Calculated properties

According to r²SCAN, Tl₂LaAcTe₃Se (space group C2/m, monoclinic) (Cm-ordered, unlike-pair fraction 42%) has an effective mass of electrons of 0.77 m_0.
According to r²SCAN, Mg₂BaO₃ (space group Immm, orthorhombic) has an effective mass of electrons of 0.55 m_0.
According to HISS, C4O2S4 (space group P21/c) (at 1 GPa) has an effective mass of electrons of 1.95 m_0.
At the GGA-PBEsol level, AgLi₃Sr₄Te₄F₄ (space group I-42m, tetragonal) shows an effective mass of electrons of 0.29 m_0.